compound  space group  functional  V/N [Å³/atom]
Bi8TeSe3S2  Pm, no. 6  rev-vdW-DF2  30.6